Mg2PbO4 (space group C2/m, no. 12) | GGA-PBEsol | ΔE_f: -1.9 eV per atom
ordered ZrPtSi0.25Ge0.75 (space group Pm, no. 6) | GGA-PBEsol | ΔE_f: -1.1 eV per atom
Ca3Al3Si2NbO14 (space group P321) | r2SCAN meta-GGA | ΔE_f: -3.3 eV per atom
TaCoSi (space group R-3m, no. 166) | optB86b-vdW (remark: doubtful: it includes the strain energy of another functional's geometry) | ΔE_f: -0.2 eV per atom
Ba2SrIn3Si3H3 (space group R3) | DFT-LDA (remark: doubtful: it includes the strain energy of another functional's geometry) | ΔE_f: -0.4 eV per atom
YNaGe2S4 (space group P2/m, no. 10) | r2SCAN meta-GGA | ΔE_f: -1.1 eV per atom
ordered Ba0.25Sr0.25Ca0.5ZnSn (space group C2/m, no. 12) | PET-MAD-S 1.6 (machine-learned potential) | ΔE_f: -0.6 eV per atom
C10H6Cl6N2O2 (space group P-1) | r²SCAN+D3(BJ) (remark: doubtful: it includes the strain energy of another functional's geometry) | ΔE_f: -0.3 eV per atom